An ordered monolayer of the aminosilane C10H16F9NSi (O-H* + R-SiMe2(NMe2) → O-SiMe2R* + HNMe2, R = 1H,1H,2H,2H-perfluorohexyl) on (101) surface of α-cristobalite SiO₂ with a single-silanol density of 4.9 nm⁻² (surface density 2.45 molecules per nm², 2 in each cell) was studied in rev-vdW-DF2 (remark: this kind of calculation missed its lab check; such tilts were far too large), where its mean tilt of the tails from the surface normal equals 38 degrees.
Within hybrid DFT (HSE06), interstitial H next to interstitial O in monoclinic HfO2 (space group P21/c) (in its lowest form at each charge) (remark: the pair may not be bound; the supercell may bias an open shell's anisotropy; not checked against measurements) is found to have a slope of the formation energy with tensile biaxial strain in the (001) plane (charge +2, Fermi level at the valence band top) of -79 meV/% and a slope of the formation energy with tensile strain under uniaxial stress along [100] (charge +2, Fermi level at the valence band top) of -3 meV/%.